Q: What does r2SCAN give for Ca6MgAl2 (Immm)?
A: The volume is 33.9 Å³ per atom.

Task: estimate the r2SCAN result for LaAg8Se6 (R-3).
Answer: plasma frequency 1.63 eV, rms Fermi velocity 2.27 ×10⁵ m/s, resistivity times mean free path 44.2 ×10⁻¹⁶ Ω m², lowest plasma frequency 1.62 eV, highest plasma frequency 1.63 eV and resistivity times mean free path along best axis 43.7 ×10⁻¹⁶ Ω m²

Q: What does r²SCAN+rVV10 give for CuBrCl4 (C2/c)?
A: The formation energy is -0.41 eV per atom.

Q: What does r²SCAN+U give for CsCoRu2O8 (R-3)?
A: The nearest neighbours (Ru–O) is 1.73 Å, the nearest neighbours (Co–O) is 2.03 Å and the nearest neighbours (Cs–O) is 3.14 Å.